DFT results

r2SCAN+rVV10 on r2SCAN geometries gives the recoil ejection of CuH from the surface of H-modified Cu(111) (6.1 H nm⁻² added to the bare surface) (kick along the outward normal to the group CuH as a whole with ligands that it shared with its neighbours, which has 9 Cu-Cu, 1 Cu-H and 2 H-Cu bonds to the surface and whose Cu lies 0.94 Å below the highest atom, 0.66 nm² cell at 0 K) (remark: the same calculation in r2SCAN missed its lab check on differences between elements' cohesive energies) a frozen-atom removal energy (to take neutral CuH far away with every atom frozen) of 5.30 eV.
HSE06 on r2SCAN geometries gives an O atom (neighbours In at 2.01 Å (which has 5 O), In at 2.05 Å (6 O), In at 2.24 Å (5 O); 3.49 Å from the defect) at an O vacancy holding one H (charge -1; as H on metal; the missing O was bonded to 3 In; nearest metals In at 2.0 Å, In at 2.1 Å, In at 2.3 Å, In at 3.1 Å and In at 3.3 Å) in amorphous InGaZnO_x (In/Ga/Zn molar ratio 4/1/1) (remark: such values missed their lab check; a learned potential made the glass; metals trap two of the electrons, and in HSE06 such forms are almost never as stable as charge +1; includes a lasting rearrangement of the glass) a quadrupole coupling C_Q of ¹⁷O of -5.75 MHz and a field-gradient asymmetry η of 0.72.
r2SCAN-D4//ωB97X-D3(BJ) predicts that the reactant complex of the gas-phase oxidative addition Ru(CH2CHCHCH2)(CO)2 + HBr → RuH(CH2CHCHCH2)Br(CO)2 (singlet) (remark: not checked against measurements) has an enthalpy at 298 K relative to the separated reactants of -47.1 kJ/mol.
r2SCAN-D4//ωB97X-D3(BJ) predicts that the gas-phase dissociative ionization e⁻ + YCp2(SiH3) → YCp2⁺ + SiH3 + 2 e⁻ (remark: not checked against measurements) has a thermochemical threshold energy at 0 K of 7.43 eV.